Calculated properties

A neutral missing Ta atom in TaIrCo4 in F-43m, #216 (24-atom supercell) was studied in LDA, where its density of states within about 0.4 eV of the Fermi level equals 1.434 states/eV per atom, its spin polarisation near the Fermi level equals -48.07 %, its net spin moment of the cell equals 24.1 μB and its largest spin moment on one atom equals 1.467 μB.

Al incorporated on the Cd sublattice in CuCd2GaTe4 in I-42m, #121 (1-in-8 replacement) was studied in LDA (remark: doubtful: it includes the strain energy of another functional's geometry), where its substitution energy equals 0.37 eV.

The (100) surface of UPtGe in Imm2 (4.3 Å film) was studied in PBEsol, where its surface energy equals 1.62 J/m².

a (11-20)-oriented LaNiSb surface in P63/mmc, #194 (10.9-Å-thick slab) was studied in r2SCAN+rVV10, where its density of states within about 0.2 eV of the Fermi level equals 0.205 states/eV per atom.

A neutral Ge vacancy in Rh2CuGe in Fm-3m (32-atom cell) was studied in OFR2, where its density of states within about 0.4 eV of the Fermi level equals 0.818 states/eV per atom.

Within optPBE-vdW, the (311) surface of L12 Ni3Fe in Pm-3m (4.2 Å film) is found to have a density of states within about 0.2 eV of the Fermi level of 1.079 states/eV per atom, a spin polarisation near the Fermi level of -68.54 % and a largest spin moment on one atom of 2.959 μB.

Sb incorporated on the Ti sublattice (site 2 of 3) in ordered Hf0.25Ti0.75O2 in Cm, #8 (1-in-9 replacement) was studied in r2SCAN, where its net spin moment of the cell equals 0.926 μB and its largest spin moment on one atom equals 0.107 μB.

Nb2Au3 in I4/mmm, #139 was studied in HSE06 (remark: doubtful: it includes the strain energy of another functional's geometry), where its energy of formation equals -0.09 eV per atom.

Within r2SCAN, a (100)-oriented Mg2HgZnS4 surface in I-42m, #121 (14.2-Å-thick slab) is found to have a surface energy of 1.03 J/m².

Hf3SiN in Cmcm, #63 was studied in HSE06 (remark: doubtful: it includes the strain energy of another functional's geometry), where its energy of formation equals -1.21 eV per atom.

a (101)-oriented Sr3Co2O4Cl2 surface in I4/mmm, #139 (3.8-Å-thick slab) was studied in PBEsol+DMFT, where its largest lasting moment of a d shell in the paramagnet equals 2.870 μB and its largest instantaneous moment of a d shell equals 2.905 μB.

a (001)-oriented anti-PbCl2-type Rb2Te surface (10.9-Å-thick slab) was studied in BEEF-vdW, where its ionization potential equals 3.44 eV. In experiments on Rb2Te (phase not stated), the ionisation energy is 3.7 eV (photoemission threshold).

Within HSE06, Co incorporated on the Al sublattice (next to 8 Al and 4 Ti) in TiAl2 in I41/amd, #141 (1-in-16 replacement) is found to have a substitution energy of 1.00 eV.

Within vdW-DF3-opt2, Sn4Se3STe4 in Cm is found to have a density of states within about 0.4 eV of the Fermi level of 0.298 states/eV per atom.

Within PET-MAD-S 1.6 (machine-learned potential), Mg3Y3Pd2Au in P-62m, #189 is found to have a volume of 22.1 Å³ per atom.

Fe in Fm-3m was studied in PBEsol+DMFT, where its largest lasting moment of a d shell in the paramagnet equals 0.595 μB, its largest instantaneous moment of a d shell equals 1.908 μB and its mass enhancement of the quasiparticles equals 1.873.